| crystal | system | theory | remark | intrinsic-atomic-orbital (IAO) charge of C (ground state) [e] |
|---|---|---|---|---|
| SiO$_2$ (nitrided) on SiC (4H polytype, polar planes) | C atom (bonded to 4 Si at 1.86 to 2.00 Å; 2.8 Å from the defect's centre; 1.3 Å into the 4H-SiC from the interface at the Si face (0001) of 4H-SiC) at interstitial H (charge -1; 1.5 Å into the amorphous SiO2 from the interface at the Si face (0001) of 4H-SiC) in a stack | HSE06 | one small model of the interface; includes a wider rearrangement of the stack; atoms move off their sites | -1.03 |